Crystal  Symmetry  System  Method  Result
Co2GaAl  P4/mmm  +1.6% biaxial strain in (100), no Poisson relaxation  PET-MAD-S 1.6 (machine-learned potential)  min. optical phonon freq. at Γ (imag. as negative) 183.8 cm⁻¹
WTiSe4  P-6m2  -  PBE+D3(BJ)  enthalpy of formation -0.76 eV atom⁻¹